First-principles data

With r²SCAN+U+rVV10, we obtain for tetragonal RaFeCl4 (No. 98) an electron density of states mass of 13 m_e, an effective density of conduction states at 300 K of 1.2e+21 per cm³, a distance to the next conduction band of its spin of 0.28 eV, a hole mass of 21 m_e, a hole density of states mass of 13 m_e and an effective density of valence states at 300 K of 1.2e+21 per cm³.

With DFT (r2SCAN), we obtain for monoclinic SrAg(SeO3)2 (No. 15) an electron density of states mass of 12 m_e, an effective density of conduction states at 300 K of 1e+21 per cm³, a distance to the next conduction band of its spin of 0.00 eV, a hole density of states mass of 18 m_e, an effective density of valence states at 300 K of 1.9e+21 per cm³ and a distance to the next valence band of its spin of 0.00 eV.

With r²SCAN+rVV10, we obtain for Cu2Mg2(PO4)2(OH)2·5H2O (C2/c) an electron density of states mass of 18 m_e, an effective density of conduction states at 300 K of 1.9e+21 per cm³, a distance to the next conduction band of its spin of 0.12 eV, a hole mass of 26 m_e, a hole mass within layers of 18 m_e and a hole density of states mass of 13 m_e.

With r²SCAN+rVV10, we obtain for monoclinic KMgInP2 (No. 12) an electron density of states mass of 0.24 m_e, an effective density of conduction states at 300 K of 3e+18 per cm³, a distance to the next conduction band of 0.92 eV, a hole mass of 1.1 m_e, a hole density of states mass of 3.1 m_e and an effective density of valence states at 300 K of 1.4e+20 per cm³.

Calculations on tetragonal Mg14CrVO16 (No. 123) with r²SCAN+U yield an electron density of states mass of 5.4 m_e, an effective density of conduction states at 300 K of 3.2e+20 per cm³, a distance to the next conduction band of its spin of 0.63 eV, a hole mass of 38 m_e, a hole density of states mass of 13 m_e and an effective density of valence states at 300 K of 1.1e+21 per cm³.

Calculations on monoclinic NaCaMnBr5 (No. 15) with r²SCAN+U+rVV10 yield an electron density of states mass of 0.41 m_e, an effective density of conduction states at 300 K of 6.7e+18 per cm³, a distance to the next conduction band of its spin of 0.10 eV, a hole mass of 3.9 m_e, a hole density of states mass of 4.0 m_e and an effective density of valence states at 300 K of 2e+20 per cm³.

With r²SCAN+rVV10, we obtain for triclinic C22H4F10N4O2 (No. 2) an electron density of states mass of 3.1 m_e, an effective density of conduction states at 300 K of 1.4e+20 per cm³, a distance to the next conduction band of 0.60 eV, a hole mass of 1.7 m_e, a hole density of states mass of 3.5 m_e and an effective density of valence states at 300 K of 1.6e+20 per cm³.

With r²SCAN+rVV10, we obtain for tetragonal K2YbI4 (No. 139) an electron density of states mass of 1.2 m_e, an effective density of conduction states at 300 K of 3.4e+19 per cm³, a distance to the next conduction band of 0.02 eV, a hole density of states mass of 34 m_e, an effective density of valence states at 300 K of 4.9e+21 per cm³ and a distance to the next valence band of 0.00 eV.

Calculations on triclinic ErCuW2O8 (No. 2) with DFT (r2SCAN) yield an electron density of states mass of 3.2 m_e, an effective density of conduction states at 300 K of 1.4e+20 per cm³, a distance to the next conduction band of 0.48 eV, a hole mass of 3.7 m_e, a hole density of states mass of 3.4 m_e and an effective density of valence states at 300 K of 1.6e+20 per cm³.

Calculations on orthorhombic LaAuOS (No. 67) with DFT (r2SCAN) yield an electron density of states mass of 1.2 m_e, an effective density of conduction states at 300 K of 3.4e+19 per cm³, a distance to the next conduction band of 0.75 eV, a hole mass of 0.37 m_e, a hole density of states mass of 0.48 m_e and an effective density of valence states at 300 K of 8.5e+18 per cm³.

Calculations on triclinic C10H14MnN4O8 (No. 2) with r²SCAN+rVV10 yield an electron density of states mass of 2.4 m_e, an effective density of conduction states at 300 K of 9.2e+19 per cm³, a distance to the next conduction band of its spin of 0.02 eV, a distance to the conduction bottom of the other spin of 0.06 eV, a hole mass of 19 m_e and a hole density of states mass of 10 m_e.

Calculations on triclinic C18H12CuN6S4 (No. 2) with r²SCAN+rVV10 yield an electron density of states mass of 7.8 m_e, an effective density of conduction states at 300 K of 5.5e+20 per cm³, a distance to the next conduction band of its spin of 0.58 eV, a distance to the conduction bottom of the other spin of 0.62 eV, a hole mass of 9.5 m_e and a hole density of states mass of 5.1 m_e.

With DFT (r2SCAN), we obtain for BaCuMgF7 (P21/c) an electron density of states mass of 25 m_e, an effective density of conduction states at 300 K of 3.1e+21 per cm³, a distance to the next conduction band of its spin of 0.00 eV, a hole mass of 11 m_e, a hole density of states mass of 14 m_e and an effective density of valence states at 300 K of 1.3e+21 per cm³.

With r²SCAN+U+rVV10, we obtain for NaMnInCl6 (P42nm) an electron density of states mass of 0.62 m_e, an effective density of conduction states at 300 K of 1.2e+19 per cm³, a distance to the next conduction band of its spin of 0.18 eV, a hole mass of 31 m_e, a hole density of states mass of 17 m_e and an effective density of valence states at 300 K of 1.7e+21 per cm³.

With r²SCAN+rVV10, we obtain for orthorhombic Cs2S3 (No. 36) an electron density of states mass of 0.90 m_e, an effective density of conduction states at 300 K of 2.1e+19 per cm³, a distance to the next conduction band of 1.03 eV, a hole mass of 6.5 m_e, a hole density of states mass of 7.1 m_e and an effective density of valence states at 300 K of 4.7e+20 per cm³.

Calculations on C4H2ClN3O2 (Pna21) with r²SCAN+rVV10 yield an electron density of states mass of 9.2 m_e, an effective density of conduction states at 300 K of 7e+20 per cm³, a distance to the next conduction band of 0.00 eV, a hole mass of 8.5 m_e, a hole density of states mass of 10 m_e and an effective density of valence states at 300 K of 8.4e+20 per cm³.